Simulation summary

orthorhombic Rb<sub>4</sub>P<sub>3</sub> (Cmcm) by r2SCAN+rVV10 → effective hole mass along the crystallographic c axis 1.3 m_e, hole eff. mass (b direction) 5.1 m_e, m<sub>h</sub>* along a 18 m_e
orthorhombic RbCeF<sub>4</sub> (Pnma) by r2SCAN+U → hole eff. mass (b direction) 19 m_e
rhombohedral Li<sub>3</sub>MnAmN<sub>3</sub> (R-3) by DFT (r2SCAN) → effective mass of holes in the a–b plane 2.4 m_e
trigonal K<sub>3</sub>Sb<sub>2</sub>Cl<sub>9</sub> (P-3m1) by r2SCAN+rVV10 → effective mass of holes in the a–b plane 1.7 m_e, effective hole mass along the crystallographic c axis 0.42 m_e
orthorhombic Al<sub>2</sub>O<sub>3</sub> (Pnnm) by DFT (r2SCAN) → effective hole mass along the crystallographic c axis 0.81 m_e, hole eff. mass (b direction) 39 m_e
orthorhombic TaIrS<sub>4</sub> (Pmn2<sub>1</sub>) by r2SCAN+rVV10 → hole eff. mass (b direction) 1.2 m_e, m<sub>h</sub>* along a 1.4 m_e, effective hole mass along the crystallographic c axis 4.6 m_e
monoclinic Tl<sub>2</sub>LaNpSe<sub>4</sub> (P2/m) by r2SCAN+rVV10 → hole eff. mass (b direction) 0.30 m_e
orthorhombic Rb<sub>8</sub>As<sub>2</sub>Se (Immm) by r2SCAN+rVV10 → m<sub>h</sub>* along a 2.1 m_e, hole eff. mass (b direction) 2.3 m_e, effective hole mass along the crystallographic c axis 3.9 m_e